Relaxed structures from a DFT study of randomly placed Rh atoms on Al sites in Al (Fm-3m); 2.9 per 100 lattice sites

They can include metastable forms, forms that only their symmetry keeps from distorting, and reference structures, such as a clean host or a free molecule. Many lattices were held, and may come from another functional. Learned potentials proposed many of the starting structures, and made any amorphous part.

A periodic cell (202 Al and 6 Rh atoms), relaxed in PBEsol with the lattice free:
208
Lattice="3.9913 -10.0084 10.0508 3.9632 -7.967 -12.01 13.9424 6.0011 0.0066" pbc="T T T"
Al 6.117 -8.048 -10.068
Al 7.952 -5.979 -10.068
Al 11.861 -6.013 -10
Al 13.943 -4.051 -10.028
Al 9.934 -3.998 -10.034
Al 17.887 -4.005 -10.023
Al 15.917 -1.972 -10.021
Al 5.974 -9.97 -8.052
Al 17.896 -5.948 -8.074
Al 15.924 -4.023 -8.063
Al 9.912 -9.961 -8.038
Al 3.982 -7.998 -8.031
Al 7.955 -8.038 -8.01
Al 11.922 -7.973 -8.032
Al 6.002 -6.026 -8.04
Al 9.894 -6.014 -8.036
Al 13.969 -5.969 -8.044
Al 7.949 -3.974 -7.994
Al 11.95 -3.997 -8.018
Al 13.959 -1.999 -7.998
Al 15.933 0.015 -8.02
Al 5.971 -11.956 -6.022
Al 9.929 -11.957 -6.003
Al 7.946 -9.971 -5.951
Al 11.947 -9.968 -6.005
Al 5.949 -7.976 -6.001
Al 9.937 -7.987 -6.013
Al 13.936 -7.959 -6.023
Al 17.91 -7.954 -6.016
Al 3.942 -5.985 -5.958
Al 7.949 -5.96 -5.983
Al 11.933 -5.975 -6.01
Al 15.919 -5.976 -5.979
Al 5.924 -3.991 -5.976
Al 9.953 -3.971 -5.99
Al 13.956 -3.964 -6.006
Al 17.885 -3.976 -6.013
Al 7.95 -1.981 -5.984
Al 11.963 -1.959 -5.973
Al 15.933 -1.927 -5.959
Al 1.998 -4.017 -5.938
Al 13.985 0.025 -5.941
Al 9.958 -13.987 -3.957
Al 7.944 -11.981 -3.984
Al 11.942 -11.968 -3.984
Al 15.929 -11.968 -3.971
Al 5.952 -9.968 -3.987
Al 9.951 -9.979 -3.974
Al 13.93 -9.974 -3.988
Al 17.914 -9.988 -3.974
Al 7.956 -7.963 -3.98
Al 11.941 -7.97 -3.988
Al 15.924 -7.98 -3.985
Al 19.908 -7.99 -3.984
Al 3.924 -7.941 -4
Al 5.974 -5.956 -3.969
Al 9.958 -5.962 -3.992
Al 13.926 -5.967 -3.986
Al 17.921 -5.987 -3.985
Al 3.931 -4.003 -3.968
Al 7.933 -3.959 -3.969
Al 11.943 -3.951 -3.982
Al 15.929 -3.994 -3.991
Al 9.916 -1.954 -3.954
Al 13.983 -1.912 -3.983
Al 11.895 0.023 -3.975
Rh 15.926 0.054 -3.972
Al 14.017 1.983 -3.967
Al 5.926 -1.984 -3.945
Al 7.913 0.039 -3.889
Rh 3.952 -2.092 -2.124
Al 9.978 -16.024 -1.966
Al 15.927 -14.05 -1.994
Al 7.956 -13.992 -1.974
Al 11.964 -13.939 -1.981
Al 5.966 -11.983 -1.973
Al 9.948 -11.972 -1.969
Al 13.959 -11.99 -1.987
Al 17.915 -12.038 -1.956
Al 7.95 -9.985 -1.97
Al 11.951 -9.971 -1.966
Al 15.934 -9.989 -1.968
Al 19.922 -10 -1.963
Al 5.946 -7.97 -1.991
Al 9.953 -7.969 -1.981
Al 13.937 -7.981 -1.972
Al 17.921 -7.993 -1.971
Al 3.919 -6.021 -2.045
Al 7.948 -5.965 -1.971
Al 11.941 -5.965 -1.968
Al 15.926 -5.982 -1.977
Al 2.045 -3.966 -1.997
Al 9.939 -3.967 -1.976
Al 17.899 -3.969 -1.994
Al 5.88 -3.943 -1.981
Al 13.945 -3.95 -1.99
Al 11.966 -1.944 -1.987
Al 15.915 -1.937 -2.017
Al 13.999 0.041 -2.004
Al 9.917 0.074 -1.961
Al 11.993 1.988 -2.024
Al 13.968 3.975 -1.957
Al 7.925 -1.989 -1.938
Al 5.859 -0.03 -1.938
Al 8.009 -16.035 0.015
Al 9.97 -13.996 0.023
Al 7.963 -11.997 0.036
Al 11.96 -11.977 0.04
Al 15.935 -12.007 0.042
Al 5.961 -9.981 0.032
Al 9.955 -9.975 0.04
Al 13.946 -9.988 0.046
Al 17.916 -9.993 0.043
Al 3.959 -7.98 -0.001
Al 7.952 -7.986 0.027
Al 11.943 -7.972 0.038
Al 15.936 -7.983 0.048
Al 19.923 -7.999 0.045
Al 5.944 -5.961 0.015
Al 9.938 -5.968 0.039
Al 13.931 -5.972 0.039
Al 17.915 -5.992 0.044
Al 3.977 -4.013 -0.022
Al 11.954 -3.963 0.023
Al 15.918 -3.973 0.028
Al 7.879 -3.932 0.018
Al 2.308 -1.92 0.005
Al 5.663 -1.9 -0.026
Al 9.959 -1.937 0.014
Al 13.94 -1.94 0.022
Al 0.041 -0.085 0.017
Al 7.939 0.04 -0.035
Rh 4.005 0.203 -0.016
Al 5.979 1.964 -0.049
Al 9.946 1.991 0.007
Al 11.945 3.901 0.038
Al 11.951 0.096 0.052
Al 15.937 0.056 0.067
Al 13.992 2.041 0.053
Al 5.844 -0.057 1.917
Al 7.965 -14.035 2.04
Al 5.973 -12.01 2.039
Al 9.946 -12.001 2.045
Al 7.966 -9.998 2.038
Al 5.978 -8.002 2.036
Al 9.942 -7.977 2.044
Al 3.982 -6.027 2.03
Al 7.946 -5.975 2.027
Al 11.943 -5.983 2.043
Al 9.943 -3.988 2.026
Al 13.943 -3.99 2.04
Al 2.086 -3.908 1.973
Al 5.911 -3.911 1.985
Al 7.938 -1.952 1.97
Al 11.95 -2.004 2.017
Al 15.931 -1.989 2.041
Al 9.989 0.075 1.988
Al 13.908 0.068 2.012
Rh 11.938 1.998 2.028
Al 13.942 -11.993 2.064
Al 11.942 -9.988 2.051
Al 15.936 -10.003 2.064
Al 13.94 -7.986 2.054
Al 17.932 -8.016 2.072
Al 15.936 -5.989 2.056
Al 17.921 -3.992 2.051
Rh 4.008 -2.046 2.115
Al 7.953 -12.019 4.023
Al 7.975 -7.995 4.047
Al 11.925 -8.009 4.046
Al 5.963 -5.965 4.019
Al 3.984 -3.955 3.984
Al 7.948 -3.977 4.005
Al 11.955 -3.996 4.041
Al 9.968 -1.974 3.991
Al 13.935 -1.985 4.024
Al 11.954 0.05 3.955
Al 15.929 0.045 3.992
Al 5.99 -10.01 4.054
Al 9.951 -9.996 4.082
Al 13.911 -9.982 4.094
Al 3.991 -8.013 4.056
Al 15.951 -8.012 4.079
Al 9.97 -6.004 4.07
Al 13.924 -6.011 4.075
Al 17.937 -6.018 4.078
Al 15.935 -4.003 4.064
Al 3.996 -6.029 6.046
Al 7.986 -6.002 6.041
Al 9.978 -4.022 6.037
Al 11.952 -2.001 6.02
Al 15.933 -2.006 6.033
Al 6.019 -11.972 6.097
Al 7.989 -10.039 6.068
Al 6.022 -8.041 6.078
Al 13.878 -8.009 6.112
Al 11.934 -6.065 6.113
Al 15.929 -6.03 6.08
Al 13.934 -4.038 6.064
Al 17.959 -4.03 6.091
Al 9.968 -8.04 6.154
Al 6.128 -10.085 8.116
Al 4.024 -8.061 8.066
Al 7.953 -8.008 8.088
Rh 11.927 -8.039 8.08
Al 9.999 -6.067 8.059
Al 13.908 -6.086 8.076
Al 15.95 -4.036 8.07

A periodic cell (202 Al and 6 Rh atoms), relaxed in PBEsol with the lattice free:
208
Lattice="4.0568 -7.9594 -11.9819 -11.99 4.0473 -7.973 7.9771 11.9598 -4.0534" pbc="T T T"
Al -1.896 4.028 -22.018
Al 0.065 6.025 -22.028
Al 0.1 4.001 -20.053
Al -5.923 -1.921 -19.971
Al -3.928 0.067 -19.991
Al -1.897 2.043 -20.018
Al -3.934 4.058 -19.986
Al -1.934 6.035 -20
Al 2.047 6.027 -20.027
Al 6.014 5.993 -20.01
Al 0.052 8.044 -20.007
Al -5.908 -3.934 -17.982
Al -3.915 -1.965 -18
Al -7.939 -1.924 -17.955
Al -1.93 0.047 -17.988
Al -5.932 0.076 -17.971
Al 0.058 2.034 -18.007
Al 4.025 2.018 -18.027
Al -3.932 2.061 -17.987
Al 2.042 4.037 -18.008
Al 6.009 4.019 -18.031
Al -1.922 4.058 -17.988
Al -3.958 6.044 -17.979
Al 4.012 6.034 -17.994
Al 0.06 6.055 -17.996
Al -1.958 8.035 -18.012
Al 2.048 8.045 -18.032
Al 0.066 10.028 -17.987
Al 2.034 0.034 -17.949
Al -3.918 -3.964 -15.995
Al 0.034 -3.981 -16.013
Al 2.043 -2.005 -16.012
Al -5.915 -1.927 -15.955
Al -1.964 -1.944 -15.96
Al 0.035 0.041 -15.973
Al 4.037 0.026 -15.998
Al -7.946 0.069 -15.955
Al -3.942 0.056 -15.996
Al -1.967 2.044 -15.966
Al 2.032 2.04 -15.99
Al 6.035 2.018 -16.027
Al -5.937 2.05 -15.955
Al 4.011 4.046 -16.003
Al 8.03 4.014 -16.032
Al -3.954 4.057 -15.978
Al 0.035 4.067 -15.974
Al 5.995 6.031 -16.008
Al -5.954 6.06 -15.969
Al -1.942 6.066 -15.978
Al 1.999 6.072 -15.96
Al 3.943 8.001 -15.955
Al -3.961 8.057 -15.985
Al 0.068 8.056 -15.961
Al -1.953 10.025 -16.044
Al 2.042 10.03 -15.966
Al 0.043 -5.951 -13.985
Al 2.05 -3.976 -14.024
Al 0.024 -1.955 -13.98
Al 4.042 -1.977 -14.008
Al 2.03 0.026 -13.991
Al 6.048 0.017 -14.01
Al -9.949 0.064 -13.959
Al -7.935 2.049 -13.954
Al -0.007 2.025 -13.974
Al 4.023 2.025 -14.002
Al 8.039 2.003 -14.016
Al -5.926 4.041 -13.958
Al -1.98 4.032 -13.964
Al 1.992 4.021 -13.988
Al 6.019 4.018 -14.016
Al 10.035 3.992 -14.031
Al 8.018 6.008 -14.018
Al -3.929 6.083 -13.952
Al 0.028 6.142 -13.968
Al 3.948 6.06 -14.009
Al -5.939 8.048 -13.967
Al 6.009 8.033 -14.045
Al -1.992 8.098 -13.999
Rh 1.984 8.066 -14.043
Al -3.938 10.025 -13.969
Al 0.046 9.995 -13.988
Al 3.947 10.036 -14.028
Al -1.96 11.989 -13.973
Al -1.979 -3.917 -13.946
Al -3.983 -1.913 -13.891
Al -2.031 0.029 -13.916
Al -5.92 0.051 -13.911
Al -3.965 2.005 -13.929
Al 3.969 8.019 -12.081
Al 2.007 9.916 -12.076
Rh -1.94 10.088 -12.134
Al 0.039 11.979 -12.051
Al -2.011 14.053 -12.05
Al 2.036 -5.945 -11.987
Al 4.047 -3.97 -11.996
Al 0.031 -3.94 -11.979
Al 2.034 -1.972 -11.984
Al 6.05 -1.986 -12.01
Al 0.033 0.021 -11.992
Al 4.028 0.015 -12.003
Al -5.923 1.988 -11.98
Al -2.051 1.975 -11.968
Al 2.015 2.023 -12.002
Al 6.024 2.015 -12.003
Al -9.979 2.087 -11.993
Al -7.95 4.044 -11.972
Al 3.99 4.048 -12.02
Al 8.026 3.994 -12.011
Al 0.008 4.066 -11.99
Al 5.987 6.03 -12.035
Al 10.02 5.998 -12.037
Al -5.932 6.065 -11.971
Al 1.963 6.123 -12.046
Al 7.999 8.012 -12.045
Al -0.109 8.071 -11.995
Al -5.974 10.014 -11.994
Al -3.941 11.973 -12.022
Al -2.063 -1.917 -11.94
Al -7.98 0.049 -11.91
Rh -4.016 0.027 -11.904
Al -3.975 4.058 -11.947
Al -1.973 6.042 -11.943
Al -3.807 8.083 -11.942
Al -0.15 9.943 -10.115
Al -3.789 9.964 -10.084
Al 3.969 10.01 -10.064
Al -1.957 12.01 -10.125
Al 1.95 11.985 -10.1
Al 0.035 13.974 -10.111
Al 2.043 -3.959 -9.98
Al 4.032 -1.973 -9.989
Al 0.009 -1.941 -9.993
Al -2.05 0.044 -9.983
Al 2.008 0.042 -9.97
Al 6.027 0.003 -10.005
Al -4.018 1.988 -9.967
Al -0.013 1.994 -10.031
Al 4.01 2.014 -9.999
Al -2.002 3.935 -9.97
Al -5.962 3.962 -9.956
Al 1.988 4.009 -9.98
Al 6.002 4.012 -10.018
Al -9.968 4.055 -10.004
Al -7.967 6.016 -9.982
Al -3.939 6.031 -9.992
Al 3.975 6.02 -10.032
Al 8.013 5.994 -10.041
Al -0.019 6.067 -10.026
Al 1.984 8.028 -10.011
Al 5.995 8.003 -10.036
Al -5.964 8.051 -10.026
Al -5.954 0.085 -9.937
Al -7.925 2.02 -9.934
Rh -2.001 7.906 -9.931
Al -3.933 8.013 -8.06
Al -0.056 8.013 -8.059
Al 1.949 9.984 -8.059
Al 6 10.001 -8.062
Al -0.033 11.964 -8.1
Al 3.975 12.002 -8.086
Al 2.012 -1.955 -7.969
Al -2.007 -1.931 -7.996
Al 4.014 0.016 -7.98
Al -4.035 0.067 -7.955
Rh -5.972 2.033 -8.004
Al -1.943 1.985 -7.953
Al 1.964 2.021 -7.961
Al -7.927 3.99 -8.002
Al -3.999 3.959 -8.007
Al -0.023 3.972 -7.979
Al 4.001 3.988 -7.983
Al -1.982 6.012 -8.034
Al 1.963 6.001 -8.015
Al 6 5.992 -8.037
Al -5.953 6.064 -8.036
Al 3.991 7.996 -8.034
Al 8.012 7.959 -8.023
Al -1.988 9.955 -8.038
Al 0.013 0.064 -7.94
Al -5.982 3.979 -6.061
Al 8.007 9.948 -6.051
Al 3.983 9.992 -6.073
Al 5.986 11.982 -6.082
Al 0.015 -2.002 -5.984
Al -1.976 0.075 -6.007
Al 1.978 0.055 -6.007
Al -4.078 2.006 -6.04
Rh 0.034 2.015 -6.003
Al 4.05 1.991 -6.007
Al -1.981 3.941 -6.024
Al 1.948 3.965 -6.027
Al -3.997 5.986 -6.044
Al -0.023 6.04 -6.04
Al 4.001 5.982 -6.024
Al 1.988 7.989 -6.026
Al 6.013 7.961 -6.028
Al 0.002 0.067 -4.064
Al -1.972 2.013 -4.058
Al 1.979 1.994 -4.059
Al -0.008 3.951 -4.074
Al 5.975 9.965 -4.061
Al 3.987 3.968 -4.035
Al 1.98 5.96 -4.045
Al 3.985 7.979 -4.043
Al -0.009 2.001 -1.993
Al 1.99 3.97 -2.049
Al 3.991 5.972 -2.042
Al 0 0.005 -0.014

A periodic cell (202 Al and 6 Rh atoms), relaxed in PBEsol with the lattice free:
208
Lattice="0.0004 7.978 11.965 0.0077 -11.9942 7.9948 16.0034 -0.0069 0.0051" pbc="T T T"
Al 3.976 -0.031 0.031
Al 12.03 -0.021 0.017
Al 0.043 -0.039 0.051
Rh 4.089 -2.012 1.907
Al 8.039 -2.015 1.984
Al 12.049 -2.011 2.043
Al 5.949 -0.045 1.986
Al 10.023 -0.012 2.006
Al 15.971 -2.004 2.102
Al 2.044 -0.194 2.073
Al 14.032 -0.072 2.061
Al 3.936 -3.837 3.941
Al 5.995 -2.007 3.932
Al 3.934 -0.169 3.931
Al 5.975 -5.963 3.996
Al 7.986 -3.997 3.983
Al 12.062 -3.991 3.988
Al 15.999 -3.946 3.991
Al 9.978 -2.013 3.999
Rh 13.944 -2.014 4.017
Al 0.011 -0.082 3.991
Al 7.98 -0.015 3.979
Al 12.046 -0.048 3.998
Al 2.014 1.948 3.964
Al 5.963 1.961 3.962
Al 10 1.987 3.992
Al 14.017 2.013 3.992
Rh 1.94 -1.997 4.105
Al 1.986 -8.04 5.945
Al 0.007 -5.989 5.927
Al 3.963 -5.978 5.949
Al 1.979 -3.956 5.928
Al 14.036 -3.958 5.932
Al 16.001 -2.015 5.921
Al 1.987 -0.063 5.942
Al 14.026 -0.075 5.93
Al 0.022 1.967 5.934
Al 3.963 1.964 5.944
Al 5.979 -8.001 5.99
Al 10.012 -7.991 6.01
Al 14.036 -8.03 6.026
Al 7.986 -5.988 6
Al 12.054 -6.008 5.979
Al 5.957 -3.969 5.964
Al 10.027 -4.013 5.975
Al 3.939 -2.009 5.994
Al 7.989 -2.004 6
Al 12.046 -2.01 5.95
Al 5.962 -0.044 5.953
Al 10.019 -0.017 5.98
Al 7.986 1.968 5.984
Al 12.03 1.962 5.985
Al 10.001 3.975 5.991
Al 1.991 -5.996 7.934
Al 15.998 -0.041 7.947
Al 2.011 -10.048 8.049
Al 5.967 -10.001 8.009
Al 10.021 -10.009 7.994
Al 14.047 -10.016 8.017
Al 0.042 -8.012 7.99
Al 3.976 -7.994 7.975
Al 8 -7.998 7.985
Al 12.017 -8.008 7.996
Al 5.973 -6.007 7.965
Al 10.016 -6.004 7.978
Al 14.044 -6.007 7.975
Al 0.024 -3.987 7.961
Al 3.972 -4.011 7.985
Al 7.992 -4.015 7.986
Al 12.025 -3.995 7.97
Al 1.991 -2.007 8.032
Al 5.988 -2.009 8.002
Al 10.009 -2.007 7.983
Al 14.015 -2.022 8.02
Al 3.986 -0.018 7.974
Al 8.003 -0.007 7.981
Al 12.024 -0.029 7.96
Al 1.981 1.992 7.976
Al 5.986 1.983 7.965
Al 10.015 1.975 7.981
Al 14.028 1.977 7.959
Al 0.015 3.994 7.966
Al 3.987 3.993 7.951
Al 7.995 3.977 7.987
Al 12.012 3.973 7.994
Al 3.985 6 9.917
Al 0.037 -10.041 10.024
Al 3.977 -9.99 10.008
Al 7.996 -9.997 9.967
Al 12.035 -10.02 9.987
Al 2.008 -7.967 10.016
Al 5.975 -7.988 9.986
Al 10.004 -8.016 9.972
Al 14.046 -7.996 9.988
Al 0.046 -6.005 10.02
Al 3.958 -6.006 10.019
Al 8.001 -6.017 9.97
Al 12.01 -6.012 9.975
Al 1.989 -4.04 10.024
Al 5.975 -4.027 9.99
Al 10.017 -4.001 9.986
Al 14.037 -4.029 10.007
Al 3.984 -2.028 10.001
Al 8 -2.015 9.973
Al 12.031 -1.994 10.004
Al 16.001 -2.016 10.026
Al 1.99 0.008 9.994
Al 6.003 -0.013 9.973
Al 10.012 -0.019 9.977
Al 14.012 -0.01 9.96
Al 4.007 1.993 9.979
Al 7.994 2 9.991
Al 12.021 1.963 10.001
Al 16.003 1.982 10.021
Al 2.008 3.981 10.004
Al 5.984 3.999 9.99
Al 10.015 3.97 9.987
Al 14.016 3.964 9.982
Al 0.03 5.998 9.967
Al 7.998 5.976 9.971
Al 12.007 5.973 9.974
Al 14.027 5.981 11.944
Al 0.058 -7.961 11.977
Al 3.958 -7.964 11.976
Al 7.997 -8.022 11.971
Al 12.013 -8.014 11.973
Rh 1.998 -6.018 11.952
Al 6.014 -5.998 11.984
Al 10.006 -6.004 11.972
Al 14 -6.006 11.992
Al 0.058 -4.023 11.999
Al 3.926 -4.036 11.988
Al 8.005 -4.008 11.978
Al 12.033 -3.993 12
Al 1.98 -1.963 11.964
Al 5.987 -2.013 11.979
Al 10.03 -1.999 11.98
Al 14.033 -1.975 12.039
Al 3.987 -0.018 11.991
Al 8.002 -0.006 11.962
Al 12.073 -0.01 12.029
Al 14.032 1.943 12.05
Al 1.986 2.019 12.044
Al 5.98 1.999 12.001
Al 10.041 1.981 11.989
Al 3.994 4.022 12.014
Al 7.99 3.99 11.981
Al 12.042 3.967 12.015
Al 2.054 5.978 11.973
Al 5.959 5.977 11.987
Al 10.015 5.965 11.962
Al 7.977 7.959 11.974
Al 15.982 -0.019 12.058
Al 0.015 4.015 12.056
Al 2.005 -7.974 13.928
Al 0.077 -5.994 13.941
Al 3.932 -5.988 13.939
Al 5.974 -8.008 13.958
Al 14.044 -7.998 13.971
Al 8.005 -6.005 13.976
Al 12.02 -6.011 13.98
Al 1.997 -3.999 13.977
Al 5.952 -4.017 13.979
Al 10.013 -4.009 13.98
Al 14.063 -4.043 13.984
Al 0.032 -1.989 14.003
Al 3.935 -2.032 14.002
Al 8.006 -2.02 13.975
Al 12.064 -1.975 13.981
Al 2.025 -0.05 14.02
Al 5.981 -0.022 13.992
Al 9.992 -0.011 13.97
Rh 14.073 -0.039 13.988
Al 3.974 1.983 14.002
Al 8.008 1.987 13.961
Al 12.083 1.952 13.99
Al 15.985 1.964 14.021
Al 5.967 4.026 13.961
Al 10.038 3.977 13.975
Al 14.024 4.046 14.036
Al 2.042 4.176 14.044
Al 0.063 -3.956 15.947
Al 3.927 -3.977 15.949
Rh 1.967 -1.974 15.942
Al 14.007 -1.973 15.917
Al 0.009 -0.058 15.935
Al 12.057 -0.022 15.939
Al 14.023 1.891 15.932
Al 1.989 2.012 15.935
Al 2.006 -6.031 15.99
Al 5.991 -6.007 15.958
Al 10.008 -6.016 15.988
Al 14.036 -6.014 15.983
Al 8.001 -4.007 15.978
Al 12.037 -3.992 15.963
Al 6.018 -2.027 15.969
Al 10.026 -2 15.967
Al 3.955 -0.057 15.976
Al 8.002 -0.005 15.988
Al 10.038 1.964 15.961
Al 2.005 -3.973 17.938
Al 0.045 -2.013 17.907
Al 3.953 -2.014 17.913
Al 5.963 -4.017 17.97
Al 10.02 -4.001 17.962
Al 14.053 -3.984 17.953
Al 7.993 -2.022 17.983
Al 12.03 -1.998 17.956
